Calculations on As2 S1 Sr4 (space group I-42d) with r2SCAN+rVV10 yield a density of 4.38 g/cm³, an energy above competing phases of -1 meV/atom and a cohesive energy of 4.11 eV/atom.

With r2SCAN meta-GGA, we obtain for Ca3 Ge1 S2 Se2 (space group Cc) a density of 3.50 g/cm³, an energy above competing phases of 39 meV/atom and a cohesive energy of 4.47 eV/atom.

Calculations on Fe2MnGe (space group P4/mmm) with r2SCAN meta-GGA yield a density of 8.10 g/cm³, a cohesive energy of 4.20 eV/atom and a states at Fermi level of 0.394 per eV per atom.

Calculations on Ga1 Ge3 Ni4 (space group P21/m) with r2SCAN meta-GGA yield a density of 8.20 g/cm³, an energy above competing phases of 16 meV/atom, a cohesive energy of 4.42 eV/atom and a states at Fermi level of 0.27 per eV per atom.

Calculations on B1 Co1 Cr1 (space group Pnma) with GGA-PBEsol yield a density of 7.70 g/cm³, an energy above competing phases of -3 meV/atom and a states at Fermi level of 0.52 per eV per atom.

With r2SCAN+rVV10, we obtain for Ge1 Mo2 Nb2 S8 (space group P21/c) a density of 4.73 g/cm³, an energy above competing phases of 19 meV/atom and a cohesive energy of 5.19 eV/atom.

Calculations on AgWO3 (space group Pm-3m) with r2SCAN meta-GGA yield a density of 9.54 g/cm³, an energy above competing phases of 242 meV/atom, a cohesive energy of 5.48 eV/atom and a states at Fermi level of 0.22 per eV per atom.

Calculations on Ge1 Li1 Na1 (space group R-3m) with r2SCAN+rVV10 yield a density of 2.69 g/cm³, an energy above competing phases of 15 meV/atom, a cohesive energy of 2.53 eV/atom and a states at Fermi level of 0.17 per eV per atom.

With r2SCAN+U+rVV10, we obtain for Y2V2Si3O12 (space group C2/c) a density of 3.95 g/cm³ and an energy above competing phases of 98 meV/atom.

With r2SCAN meta-GGA, we obtain for HfTaPb (space group P4/nmm) a density of 13.21 g/cm³, a cohesive energy of 5.67 eV/atom and a states at Fermi level of 0.92 per eV per atom.

Calculations on Ca7Mg2Te4Se5 (space group Imm2) with r2SCAN meta-GGA yield a density of 4.13 g/cm³, an energy above competing phases of 53 meV/atom and a cohesive energy of 4.11 eV/atom.

Calculations on As2 Ge1 Mo1 O15 Ta2 (space group P2/c) with r2SCAN+D4 yield a density of 6.00 g/cm³.

With r2SCAN meta-GGA, we obtain for Be1 S2 Zn1 (space group Pna21) a density of 3.42 g/cm³, an energy above competing phases of 14 meV/atom and a cohesive energy of 3.88 eV/atom.

With r2SCAN meta-GGA, we obtain for Ge1 O1 Si3 (space group P3) a density of 3.10 g/cm³, an energy above competing phases of 119 meV/atom and a cohesive energy of 4.93 eV/atom.

With r2SCAN+U, we obtain for Ba2NiPtO6 (space group Fm-3m) a density of 7.90 g/cm³, an energy above competing phases of 64 meV/atom and a states at Fermi level of 0.37 per eV per atom.

Calculations on Hf2Ta5Ge2C6 (space group R-3m) with r2SCAN+rVV10 yield a density of 12.76 g/cm³, a cohesive energy of 8.00 eV/atom and a states at Fermi level of 0.259 per eV per atom.

With r2SCAN meta-GGA, we obtain for Br6 Hf1 In2 (space group Fm-3m) a density of 5.02 g/cm³, an energy above competing phases of 20 meV/atom and a cohesive energy of 3.38 eV/atom.

Calculations on Ag3VO4 (space group C2/c) with r2SCAN meta-GGA yield a density of 6.30 g/cm³, an energy above competing phases of -49 meV/atom and a cohesive energy of 4.33 eV/atom.

Calculations on Ba3SrF8 (space group I4/mmm) with r2SCAN meta-GGA yield a density of 4.78 g/cm³, an energy above competing phases of 10 meV/atom and a cohesive energy of 5.41 eV/atom.

Calculations on CaZr3N4 (space group Pm-3m) with r2SCAN meta-GGA yield a density of 6.19 g/cm³, an energy above competing phases of 63 meV/atom, a cohesive energy of 6.59 eV/atom and a states at Fermi level of 0.20 per eV per atom.

With r2SCAN+U, we obtain for Cu1 Nb1 O3 (space group C2/m) a density of 4.69 g/cm³ and an energy above competing phases of 40 meV/atom.

Calculations on Zn3(BO3)2 (space group Pnnm) with r2SCAN+rVV10 yield a density of 5.04 g/cm³, an energy above competing phases of 50 meV/atom and a cohesive energy of 5.21 eV/atom.

Calculations on ordered MoTe1.5Se0.5 (space group R3m) with r2SCAN+rVV10 yield a density of 7.41 g/cm³, an energy above competing phases of 27 meV/atom and a cohesive energy of 4.09 eV/atom.

With r2SCAN meta-GGA, we obtain for Sr3CaZrO6 (space group R-3c) a density of 4.85 g/cm³, an energy above competing phases of 45 meV/atom and a cohesive energy of 6.00 eV/atom.